{"compound": "InBi3Se6", "space_group": "#160", "method": "HSE06+SOC", "electron band mass [m_0]": 0.20}
{"compound": "La5V2O12", "space_group": "C2", "method": "r2SCAN+U", "electron band mass [m_0]": 15.00}
{"compound": "lanthanum rhodium oxide (LaRhO3)", "space_group": "#62", "method": "r²SCAN", "electron band mass [m_0]": 2.20}
{"compound": "CsCeCr2O8", "space_group": "C2/m", "method": "r2SCAN+U", "electron band mass [m_0]": 2.80}
{"compound": "C28H22Br4O4", "space_group": "#2", "method": "r2SCAN+rVV10", "electron band mass [m_0]": 1.60}
{"compound": "yttrium ultraphosphate (YP5O14)", "space_group": "#1", "method": "r²SCAN", "electron band mass [m_0]": 0.56}
{"compound": "ULiK2Br6", "space_group": "#225", "method": "r2SCAN+U", "electron band mass [m_0]": 0.43}
{"compound": "GeB2F8", "space_group": "#5", "method": "r2SCAN+rVV10", "electron band mass [m_0]": 1.90}
{"compound": "Na2ThNpN4", "space_group": "P2/m", "method": "r²SCAN", "electron band mass [m_0]": 1.50}
{"compound": "C20H16FeN6O10", "space_group": "#2", "method": "r2SCAN+rVV10", "electron band mass [m_0]": 4.70}
{"compound": "NbCs3OS3", "space_group": "#160", "method": "r2SCAN+rVV10", "electron band mass [m_0]": 1.80}
{"compound": "actinium oxyfluoride (AcOF)", "space_group": "#166", "method": "r²SCAN", "electron band mass [m_0]": 0.40}
{"compound": "Ga2GeS4", "space_group": "#66", "method": "r²SCAN", "electron band mass [m_0]": 0.62}
{"compound": "Bi2Mg6PN", "space_group": "#225", "method": "r²SCAN", "electron band mass [m_0]": 0.11}
{"compound": "K3LaB2O6", "space_group": "#58", "method": "r²SCAN", "electron band mass [m_0]": 0.57}
{"compound": "C9H18S2Te", "space_group": "P21", "method": "r2SCAN+rVV10", "electron band mass [m_0]": 2.70}
{"compound": "manganic carbonate (Mn2(CO3)3)", "space_group": "#1", "method": "r2SCAN+U", "electron band mass [m_0]": 2.60}
{"compound": "TmDyH2Cl4", "space_group": "#187", "method": "r2SCAN+rVV10", "electron band mass [m_0]": 3.00}
{"compound": "CrAuGeS3", "space_group": "#63", "method": "r²SCAN", "electron band mass [m_0]": 1.10}
{"compound": "Sm2LaTl3Te6", "space_group": "#12", "method": "r2SCAN+rVV10", "electron band mass [m_0]": 0.65}
{"compound": "PrBa2SbO6", "space_group": "#148", "method": "r²SCAN", "electron band mass [m_0]": 0.52}
{"compound": "Y2NiF8", "space_group": "C2/m", "method": "r2SCAN+U", "electron band mass [m_0]": 11.00}
{"compound": "Ba2NdNbO6", "space_group": "C2/m", "method": "r²SCAN", "electron band mass [m_0]": 0.75}
{"compound": "Sn2Sr6NF", "space_group": "#225", "method": "r2SCAN+rVV10", "electron band mass [m_0]": 0.09}